First-principles data

We ran PBEsol on FrKNaAuTe2 in P3m1 and found that its formation energy is -0.7 eV per atom.
We ran PET-MAD-S 1.6 (machine-learned potential) on In4Al3N2As5 in R3m and found that its formation energy is -0.3 eV per atom.
When VAg5Zn4 in P4/mmm is calculated with PET-OMat-S (machine-learned potential), the formation energy is 0.0 eV per atom.
When CaRhC in P4_2/mmc is calculated with PBEsol, the formation energy is 0.0 eV per atom.
When VAu5As in P4/mmm is calculated with LDA (remark: not the ground state), the formation energy is 0.2 eV per atom.
We ran MS-B86bl on K3NaAg2SbBi in P1 (remark: doubtful: it includes the strain energy of another functional's geometry) and found that its formation energy is -0.3 eV per atom.
We ran BEEF-vdW on Ba4Pd4Li3AgZn4 in R3m and found that its formation energy is -0.4 eV per atom.
We ran HSE06 on Ga2Al2NAs3 in P-4m2 (remark: doubtful: it includes the strain energy of another functional's geometry) and found that its formation energy is -0.4 eV per atom.
When Zn2ScAl3O8 in Cm is calculated with MACE-MPA-0 (machine-learned potential), the formation energy is -2.8 eV per atom.
When Sn2HfGeO6 in R3 is calculated with HSE06 (remark: doubtful: it includes the strain energy of another functional's geometry), the formation energy is -2.1 eV per atom.
We ran r²SCAN+rVV10 on Zr4Se3Te5 in Cm and found that its formation energy is -1.1 eV per atom.
We ran PBEsol on Sn2BiSbTe5 in P1 (P1-type order, 33% pairs of dissimilar atoms) and found that its formation energy is -0.2 eV per atom.
When BaMoSbO6 in P312 is calculated with r²SCAN, the formation energy is -2.3 eV per atom.
When Ga4P2AsSb in P3m1 is calculated with r²SCAN, the formation energy is -0.4 eV per atom.
We ran PBEsol on MnPt3 in P4/mmm (remark: not the ground state) and found that its formation energy is -0.2 eV per atom.
When Pt3PdSe8 in R-3m is calculated with rev-vdW-DF2, the formation energy is -0.3 eV per atom.
When Nb2C (diniobium carbide) in P-3m1 is calculated with r²SCAN, the formation energy is -0.6 eV per atom. As measured, Nb2C (phase not stated) has a formation enthalpy of -194.97 kJ/mol (298 K).
We ran PBEsol+D3(BJ) on Hg2BeTe3 in P-3m1 and found that its formation energy is 0.0 eV per atom.
When Sc3HfCd4 in P4/mmm is calculated with PBEsol, the formation energy is -0.2 eV per atom.
When TiMo3S2Se4Te2 in P3m1 is calculated with rev-vdW-DF2, the formation energy is -0.7 eV per atom.
When PdGeSe4 in P2/m is calculated with MS1 (remark: doubtful: it includes the strain energy of another functional's geometry), the formation energy is -0.2 eV per atom.
We ran PBEsol on BaSr3Cd4Bi4S2 in Amm2 and found that its formation energy is -0.6 eV per atom.
When KBaTa2O6 in Fm-3m is calculated with HSE06 (remark: doubtful: it includes the strain energy of another functional's geometry), the formation energy is -2.9 eV per atom.
When Cu2O in P42/mnm is calculated with MACE-MPA-0 (machine-learned potential), the formation energy is -0.2 eV per atom. Experimentally, Cu2O (Pn-3m) has a formation enthalpy of -40 kcal/mol.